Simulation summary

[B2GP-PLYP-D3(BJ)//ωB97X-D3(BJ)] unimolecular decomposition of SnH3(SH)(g) to SnH2(SH)(g) and H(g) (remark: not checked against measurements): bond dissociation energy at 0 K = 3.01 eV